Simulation summary

[Zn(C3H4N2)2(OH)(H2O)2]⁺ in aqueous solution, trigonal bipyramidal, singlet, ligand bound by 2 ring N, protonated at ring N ×2; ligand, in any protonation state: pyrazole | B3LYP-D4/C-PCM with 12 explicit outer waters | mean bond length from Zn to the ligand's ring N: 2.048 Å | mean bond length from Zn to hydroxide: 1.963 Å | mean bond length from Zn to water: 2.224 Å | number of hydrogen bonds donated to the outer waters: 6 | number of hydrogen bonds accepted from the outer waters: 3